diamond cubic Si (space group Fd-3m) | DFT (r2SCAN) | G-modulus 69 GPa | Young's modulus (Y) 166 GPa [measured: shear modulus 66.2 GPa, Young's modulus 162 GPa]
Y2Ir2Al(001) (space group No. 71) | DFT (r2SCAN) | WF 2.61 eV